First-principles data

When SbAsP6 (space group R3, #146) is calculated with r2SCAN (remark: doubtful), the static dielectric constant is 17.4.

When C3Si5 (space group I-42m, #121) is calculated with HISS, the theoretical band gap E_g is 1.27 eV.

When PtPd6Ag (space group Fm-3m, #225) is calculated with EAM (force field), the compression modulus is 186 GPa.

We ran r2SCAN on BeMg3TeS3 (space group R3m) and found that its electron effective mass m* is 0.37 mₑ.

When TaNb5As2P4 (space group Imm2, #44) is calculated with r2SCAN, the lowest ω_opt(Γ) (< 0 if imaginary) is 63.40 cm⁻¹.

We ran r2SCAN on Al6TeSe5 (space group C2/m) and found that its mass density is 4.502 g/cc, its nearest-neighbor distance averaged over all atoms is 2.672 angstrom, its length of lattice vector a is 6.777 angstrom, its b-axis lattice constant is 11.74 angstrom, its c-axis lattice parameter is 6.744 angstrom and its lattice angle β of the conventional cell is 109.9 degrees.

We ran PBEsol on AgAl3P2Se2 (space group P-4m2, #115) and found that its electron effective mass m* is 0.39 mₑ.

We ran HSE06 on La3YTe4F4 (space group P2/m, #10) and found that its theoretical band gap E_g is 1.28 eV.

We ran r2SCAN on Ba2Ca2Sb2O (space group I4/mmm) (remark: without LO-TO splitting) and found that its top zone-centre optical mode is 294 cm⁻¹.

When AgLiAl2Se4 (space group I-4, #82) is calculated with PBE0+SOC, the theoretical band gap E_g is 3.77 eV.

We ran PBEsol on BaMgAl2Si (space group Imm2, #44) (remark: doubtful) and found that its Drude plasma energy ħω_p averaged over directions is 2.636 eV and its orientation-averaged ρλ product is 35.50 10⁻¹⁶ Ω m².

When Mg2ZnO3 (space group Cc, #9) (-2.4% biaxial strain in the (001) plane) is calculated with PBEsol, the theoretical band gap E_g is 2.45 eV.